crystal	case	method	remark	calculated ⟨E_IB⟩ − E_V of the lowest minority-spin gap impurity band [eV]	calculated lower edge of the lowest minority-spin in-gap impurity band relative to the VBM [eV]	calculated top of the lowest minority-spin impurity band in the gap above the valence band edge [eV]	electron filling of the lowest-energy minority-spin impurity band in the bandgap [%]	PDOS weight on Te of the lowest minority-spin in-gap impurity state [%]	proportion of the lowest in-gap impurity band localised on the neighbours of Te (minority spin) [%]
AlN (P63mc) with Te on 6.25% of the N sites (3.0×10²¹ cm⁻³)	periodic array of neutral dopants, at the undoped r2SCAN lattice, no spin-orbit coupling	LAK on r²SCAN geometries	not checked against measurements; the structure may be peculiar to so small a cell	0.31	0.00	1.40	100	43	9